Calculated properties

At the MACE-MPA-0 (machine-learned potential) level, Nb₅Cu intermetallic (Cmmm, No. 65) shows a lowest optical phonon at the zone centre (negative if imaginary) of 92.78 cm⁻¹.